Sr2ZnGa5 (space group Cmcm) by r²SCAN => reflectance at a wavelength of 450 nm 58 %, reflectance at a wavelength of 550 nm 57 %, reflectance at a wavelength of 633 nm 55 %, reflectance at a wavelength of 650 nm 55 %
Hf2Pd5Pt (space group Pbam) by r²SCAN => reflectance at a wavelength of 450 nm 62 %, reflectance at a wavelength of 550 nm 62 %, reflectance at a wavelength of 633 nm 57 %, reflectance at a wavelength of 650 nm 57 %
Ti2CrSi2 (space group P4/mbm) by r²SCAN => reflectance at a wavelength of 450 nm 52 %, reflectance at a wavelength of 550 nm 55 %, reflectance at a wavelength of 633 nm 53 %, reflectance at a wavelength of 650 nm 53 %
ZrNiIr2 (space group P4/mmm) by r²SCAN => reflectance at a wavelength of 450 nm 61 %, reflectance at a wavelength of 550 nm 53 %, reflectance at a wavelength of 633 nm 53 %, reflectance at a wavelength of 650 nm 53 %
ScPtP (space group P-62m) by r²SCAN => reflectance at a wavelength of 450 nm 46 %, reflectance at a wavelength of 550 nm 46 %, reflectance at a wavelength of 633 nm 46 %, reflectance at a wavelength of 650 nm 46 %
Y3GaO (space group Pm-3m) by r²SCAN => reflectance at a wavelength of 450 nm 56 %, reflectance at a wavelength of 550 nm 57 %, reflectance at a wavelength of 633 nm 70 %, reflectance at a wavelength of 650 nm 69 %
Y2Ni3Zn (space group P63/mmc) by r²SCAN => reflectance at a wavelength of 450 nm 57 %, reflectance at a wavelength of 550 nm 64 %, reflectance at a wavelength of 633 nm 65 %, reflectance at a wavelength of 650 nm 65 %
Rb3Ag2SnCl9 (space group P-3m1) by r2SCAN+rVV10 => reflectance at a wavelength of 450 nm 12 %, reflectance at a wavelength of 550 nm 13 %, reflectance at a wavelength of 633 nm 10 %, reflectance at a wavelength of 650 nm 10 %